Calculated properties

Si vacancy near the SiO2/Si(110) interface, 4.7 Å into the Si from interface 1, at a site bonded to 4 Si by HSE06 hybrid DFT (remark: one site in one model; this method missed its lab check) → Fermi contact coupling of 29Si at the atom carrying the most spin, charge state -1 -379.0 MHz
C-site Si near the boundary between SiO2 and polar-face 4H-SiC, 3.8 Å into the 4H-SiC from interface 1, the Si face, (0001), of 4H-SiC against SiO2, at a site bonded to 4 Si by HSE06 hybrid DFT (remark: one site in one model; this method missed its lab check) → Fermi contact coupling of 29Si at the atom carrying the most spin, charge state +1 -5.0 MHz